Calculated properties

According to B2GP-PLYP-D3(BJ)//ωB97X-D3(BJ), gaseous NiMe2(tmeda) (name: dimethyl(tetramethylethylenediamine)nickel) (remark: not checked against measurements; spin-contaminated) has a vertical IE of 6.30 eV and a first adiabatic ionization energy of 6.30 eV.

According to r2SCAN-D4//ωB97X-D3(BJ), gaseous Zr(NHMe)(NMe2)3 (name: tris(dimethylamido)(methylamido)zirconium) (remark: not checked against measurements) has a vertical IE of 6.75 eV and a first adiabatic ionization energy of 6.47 eV.

According to PBE0-D3(BJ)//ωB97X-D3(BJ), gaseous Si(OMe)3(dmp) (name: (3-dimethylaminopropyl)trimethoxysilane) (remark: not checked against measurements) has a vertical IE of 7.82 eV and a first adiabatic ionization energy of 7.00 eV.

At the ωB97M-V//ωB97X-D3(BJ) level, gaseous Ti(GeH3)(NMe2)3 (name: tris(dimethylamido)(germyl)titanium) (remark: not checked against measurements) shows a vertical IE of 7.99 eV, a first adiabatic ionization energy of 7.33 eV, an EA_vert of 0.00 eV, an adiabatic electron affinity Eea of 1.02 eV and a vertical detachment energy of the anion of 1.65 eV.

At the r2SCAN-D4//ωB97X-D3(BJ) level, gaseous ScCl3(PMe3) (name: trichloro(trimethylphosphine)scandium) (remark: not checked against measurements) shows a vertical IE of 9.54 eV, a first adiabatic ionization energy of 8.60 eV, an EA_vert of 0.22 eV, an adiabatic electron affinity Eea of 0.74 eV and a vertical detachment energy of the anion of 1.28 eV.

According to CCSD(T)//ωB97X-D3(BJ), gaseous Mo(NtBu)(NH2) (name: amido(tert-butylimido)molybdenum) (remark: not checked against measurements) has a vertical IE of 7.37 eV, a first adiabatic ionization energy of 6.59 eV, an EA_vert of 0.77 eV, an adiabatic electron affinity Eea of 0.90 eV and a vertical detachment energy of the anion of 0.86 eV.

According to CCSD(T)//ωB97X-D3(BJ), gaseous CuH(vtms) (name: hydrido(vinyltrimethylsilane)copper) (remark: not checked against measurements) has a vertical IE of 8.53 eV, an ionization energy (adiabatic, cation rearranged) of 7.69 eV, an adiabatic electron affinity Eea of 0.44 eV and a vertical detachment energy of the anion of 0.72 eV.

At the ωB97M-V//ωB97X-D3(BJ) level, gaseous SiCl3(hfac) (name: trichloro(hexafluoroacetylacetonato)silane) (remark: not checked against measurements) shows a vertical IE of 10.78 eV, a first adiabatic ionization energy of 10.10 eV, an EA_vert of 1.36 eV, an adiabatic electron affinity Eea of 2.83 eV and a vertical detachment energy of the anion of 3.72 eV.